First-principles data

HfN4Nb2W (space group Pmm2, #25), +1.5% biaxial strain in the (001) plane, other dimensions held | PET-MAD-S 1.6 (machine-learned potential) | E_strain 8.944 meV atom⁻¹ | half-trace of the in-plane stress tensor (compression negative) 8.487 GPa
IrO4Rh (space group Cmmm, #65) | DFT-PBE | computed bandgap 0.00 eV